First-principles data

SiH2Cl_ads → SiHCl_ads + H_ads step on the Ru/Si-terminated surface of CsCl-type RuSi(110) by rev-vdW-DF2 → Si-H bond length in the transition state (breaking bond) 3.51 Å, modulus of the imaginary harmonic frequency of the transition structure on a rigid slab 472 cm^-1, net QTAIM charge on the adsorbate in the transition state 0.06 e, zero-point energy correction to the forward activation energy -0.09 eV
a-InGaZnO4 (cooling rate 270 K/ps), H atom (neighbours Zn at 1.73 Å (which has 4 O), In at 1.87 Å (5 O); nearest O at 2.46 and 2.60 Å) at interstitial H (charge -1; as H on metal; nearest metals Zn at 1.7 Å, In at 1.9 Å, Zn at 2.6 Å, Ga at 2.8 Å and Ga at 3.0 Å) by HSE06 on r²SCAN geometries (remark: such values missed their lab check, which had only other elements; a learned potential made the glass; usually not the lowest form at this charge) → ²H quadrupole coupling constant C_Q 0.060 MHz, EFG tensor asymmetry 0.27
gas-phase reaction Ir(thd)(C2H4)2 + NH3 → Ir(NH2)(C2H4)2 + Hthd, thd: 2,2,6,6-tetramethyl-3,5-heptanedionato by ωB97M-V//PBE0-D3(BJ) (remark: not checked against measurements) → ΔH_rxn at 298 K 172.1 kJ mol⁻¹, Gibbs free energy of reaction at 298 K and 1 bar 153 kJ mol⁻¹, Gibbs free energy of reaction at 500 K and 1 bar 140 kJ mol⁻¹, Gibbs free energy of reaction at 700 K and 1 bar 125 kJ mol⁻¹
gas-phase dissociative ionization e⁻ + GeMe2(vinyl) → GeMe2 + C2H3⁺ + 2 e⁻ by B2GP-PLYP-D3(BJ)//ωB97X-D3(BJ) (remark: not checked against measurements; a structure keeps a stray imaginary mode) → thermodynamic threshold energy at 0 K 11.08 eV
the gas-phase reaction GeF4 + H2O → GeF3(OH) + HF by ωB97M(2)//PBE0-D3(BJ) (remark: not checked against measurements; the barrier from the reactants' complex may be much higher) → single-step enthalpy of the transition state relative to separated reactants at 298 K 53.8 kJ mol⁻¹
hydroxylated anatase TiO2(001) at a terminal OH coverage of 4.7 nm⁻², surface O atom (bonded to Ti; accepting an H bond from N, accepting 2 H bonds from O; 0.2 Å below the adsorbate-free surface's top heavy atom) beside reacted NH3 (turned into NH4 (with H from the slab, with no bond to the surface)), coverage 0.78 per nm² by r²SCAN ΔSCF on r²SCAN+rVV10 geometries (remark: the real surface's full reconstruction is left out; other products may be lower) → O 1s core-electron binding energy (CEBE) from the adsorbate-free substrate's vacuum level on a scale anchored to one measured line 535.31 eV, O 1s binding energy shift relative to the substrate peak -0.34 eV, initial-state contribution to the substrate-referenced oxygen 1s binding-energy shift -0.70 eV, relaxation contribution to the O 1s chemical shift with respect to the substrate peak 0.36 eV
adsorbed AlCl3 on β-Si3N4(0001) with surface densities of 6.0 nm⁻² NH2 and 6.0 nm⁻² NH, coverage 0.67 per nm², intact by rev-vdW-DF2//r²SCAN+rVV10 (remark: not checked against measurements) → adsorption energy E_ads, with ½ E(Al2Cl6) as the adsorbate reference -1.55 eV
beryllium oxide (BeO) [#186], (0001) I2 intrinsic stacking fault, under 3% compressive strain along the plane's normal, counting the work against that constant stress, repeated every 51 Å by TASK on r²SCAN geometries (remark: not checked against measurements) → calculated band gap reduction 0.350 eV, valence band maximum relative to that of the perfect crystal 0.050 eV, E_CBM − E_CBM(perfect crystal) -0.301 eV